DFT results

Task: estimate the r2SCAN result for an atom of manganese in place of silicon at the coincidence boundary between Si-terminated (111) CoSi2 and N-terminated (0001) TaN of the WC structure type (1 solute per 0.86 nm², 7:12 surface unit cell match, twist angle 10.9°, TaN strain -2.2% and -2.2%) (remark: not checked against measurements; an idealized interface, with no sites tried inside the TaN; a lower structure may exist; the clean interface may be only metastable; the conductor would break within itself first; the fracture surfaces are metastable).
Answer: free-surface segregation energy E_seg^FS (solute on the TaN fracture surface, referenced to a substitutional site in bulk CoSi2, negative if bound) -1.06 eV

Task: estimate the r2SCAN result for Cu on the Si site at the Si-terminated CoSi2(111)/Si-terminated 3C-SiC(111) coincidence interface (1 solute per 1.10 nm², 9:13 surface unit cell match, twist angle 13.9°, SiC strain 1.5% and 1.5%) (remark: not checked against measurements; an idealized interface, with no sites tried inside the SiC).
Answer: fracture-surface segregation energy of a substitutional solute relative to bulk CoSi2, solute on the CoSi2 side (negative if bound) -0.27 eV